DFT results

Within HSE06 ΔSCF on r2SCAN+rVV10 geometries, an O atom (in C3H9O2Si; bonded to C and Si; accepting an H bond from O; one of 2 alike) of the adsorbed product of the step O-H* + SiMe(OMe)3 → O-SiMe(OMe)2* + MeOH on α-cristobalite SiO2(101) surface with 4.9 single silanol groups per nm² (0.61 nm⁻² coverage) (remark: its lab check passed, but had no case like this; the product may have lower forms) is found to have a binding energy E_b of the oxygen 1s level with respect to the vacuum level of the surface without adsorbates (calibrated to one measured line) of 538.43 eV and an O 1s chemical shift referenced to the substrate's own O 1s line of 0.48 eV.
Within PBEsol ΔSCF on r2SCAN+rVV10 geometries, a surface O atom (bonded to 2 Zr, and to Si of the adsorbate; 0.1 Å above the adsorbate-free surface's top heavy atom) beside reacted SiMe3(OMe) (split into C3H9Si (on O) and CH3O (on Zr)) on pristine (-111) facet of m-ZrO2 (0.75 nm⁻² coverage) (remark: its lab check passed, but had no case like this; other products may be lower) is found to have a binding energy E_b of the oxygen 1s level with respect to the vacuum level of the surface without adsorbates (calibrated to one measured line) of 536.02 eV and an O 1s chemical shift referenced to the substrate's own O 1s line of 0.68 eV.
Within PBEsol ΔSCF on r2SCAN+rVV10 geometries, an O atom (bonded to 3 Ir of the surface) of the adsorbed product of the step RuO4 → RuO3* + O* on clean Ir(111) (0.98 nm⁻² coverage) (remark: its lab check passed, but had no case like this; the product may have lower forms) is found to have an O 1s core-level binding energy (CLBE, Fermi-level reference, aligned to one measured peak) of 530.45 eV.
Within RPBE ΔSCF on r2SCAN+rVV10 geometries, an O atom (in CO; bonded to C) of reacted Mo(CO)6 (split into C5MoO5 (on O) and CO (on W)) on p(2×1)-O/W(110) (0.5 ML, threefold hollow) (0.88 nm⁻² coverage) (remark: its lab check passed, but had no case like this; other products may be lower) is found to have an O 1s core-level binding energy (CLBE, Fermi-level reference, aligned to one measured peak) of 531.13 eV.
Within LAK ΔSCF on r2SCAN geometries, an O atom (bonded to 1 Si at 1.62 Å and 1 Ti at 1.88 Å with an angle of 95°; bonded to the added Ti; 4.0 Å into the amorphous SiO2 from the electrode's outer plane) at Ti on Si's site (2.1 Å into the amorphous SiO2 from the electrode's outer plane) in a stack of TiN(001)/a-SiO2/TiN(001) stack with 1.7 extra O atoms per nm² (remark: atoms' shifts narrowly missed their lab check; one small model of the interface; the oxide's binding energies are probably too high) is found to have an O 1s core-electron binding energy (CEBE) from the Fermi level, with one-line calibration to experiment of 530.58 eV.
Within PBEsol ΔSCF on r2SCAN+rVV10 geometries, a surface O atom (bonded to 3 Hf, and to Zr of the adsorbate; 0.4 Å below the adsorbate-free surface's top heavy atom) beside intact adsorbed ZrCp(NMe2)3 on pristine (-111) facet of m-HfO2 (0.76 nm⁻² coverage) (remark: its lab check passed, but had no case like this) is found to have a binding energy E_b of the oxygen 1s level with respect to the vacuum level of the surface without adsorbates (calibrated to one measured line) of 535.35 eV and an O 1s chemical shift referenced to the substrate's own O 1s line of -0.30 eV.
An O atom (bonded to H and C, and to Pt of the surface) of intact adsorbed MeOH on clean Pt(111) (0.94 nm⁻² coverage) was studied in PBEsol ΔSCF on r2SCAN+rVV10 geometries, where its O 1s core-level binding energy (CLBE, Fermi-level reference, aligned to one measured peak) equals 532.53 eV.
Within PBEsol ΔSCF on r2SCAN+rVV10 geometries, an O atom (in C4H10O3P; bonded to P, and to Ti of the surface; one of 2 alike) of reacted BuPO3H2 (split into C4H10O3P (on Ti) and H (on Ti)) on bare TiN(100) (coverage 0.56 per nm²) (remark: its lab check passed, but had no case like this; other products may be lower) is found to have an O 1s core-level binding energy (CLBE, Fermi-level reference, aligned to one measured peak) of 531.48 eV.